A Nb–In defect pair (Nb_{Sn}–In_{Sn}) in rutile stannic oxide (charge +1, spin 1/2, about Cs symmetry, nucleus: Sn with 6 O at 2.05 to 2.11 Å, 4.9 Å from the atom with the most spin, mean of 2 alike) was studied in PBEsol on HSE06 geometries (remark: the isotropic part lacks core polarization), where its isotropic ¹¹⁹Sn hyperfine coupling constant A_iso equals 22.3 MHz and its ¹¹⁹Sn dipolar hyperfine coupling T (A∥ = a_iso + 2T) equals -0.22 MHz.